Simulation summary

Co2 Fe1 P6 (Pnnm); r2SCAN; magnetic moment: 0.00 μB per atom
Sc2(SeO3)3·3H2O (R3c); r2SCAN; magnetic moment: 0.00 μB per atom
Ca1 Sb2 Zn1 (I4/mmm); r2SCAN+rVV10; magnetic moment: 0.00 μB per atom
Bi1 Cs1 P2 Se6 (Pc); r2SCAN; magnetic moment: 0.00 μB per atom
Cl1 Hg3 S4 Sb1 (R3); r2SCAN+rVV10; magnetic moment: 0.00 μB per atom
In2Mo6Se7 (R3); r2SCAN; magnetic moment: 0.00 μB per atom
1T-tantalum(IV) selenide; r2SCAN; magnetic moment: 0.00 μB per atom
ScNi (Pm-3m); PBE; magnetic moment: 0.00 μB per atom
Cs2HgPdCl6 (I4/mmm); r2SCAN+rVV10; magnetic moment: 0.00 μB per atom
Cu1 Ga3 Ru4 (Im-3m); PBE; magnetic moment: 0.00 μB per atom
Cl6 Na1 Pa1 Xe2 (Fm-3m); r2SCAN+rVV10; magnetic moment: 0.00 μB per atom
Ca6 N2 Se1 Sn1 (P4/mmm); r2SCAN; magnetic moment: 0.00 μB per atom